{"compound": "MgPoF₆", "space_group": "R3̄, No. 148", "method": "DFT-PBEsol", "strongest Raman line above 50 cm⁻¹ [cm⁻¹]": 148, "scattering efficiency of the strongest Raman line above 50 cm⁻¹ [10⁻⁹ per cm and steradian]": 55.9, "scattering efficiency of all the Raman lines above 50 cm⁻¹, longitudinal ones aside [10⁻⁹ per cm and steradian]": 210.3, "share of the strongest Raman line in the area of all above 50 cm⁻¹, longitudinal ones aside [%]": 27, "highest vibration at Γ, without the longitudinal shift [cm⁻¹]": 570}
{"compound": "AlPBr4Cl4", "space_group": "P-4m2", "method": "r2SCAN+D4", "strongest Raman line above 50 cm⁻¹ [cm⁻¹]": 440, "scattering efficiency of the strongest Raman line above 50 cm⁻¹ [10⁻⁹ per cm and steradian]": 722.1, "scattering efficiency of all the Raman lines above 50 cm⁻¹, longitudinal ones aside [10⁻⁹ per cm and steradian]": 1527.5, "share of the strongest Raman line in the area of all above 50 cm⁻¹, longitudinal ones aside [%]": 47, "highest vibration at Γ, without the longitudinal shift [cm⁻¹]": 636}